Ga3AlAsSb3 in Pmm2, +2.4% biaxial strain in the (100) plane, other dimensions held | DFT (r2SCAN) (remark: without LO-TO splitting) | highest Γ-point phonon frequency: 317 cm⁻¹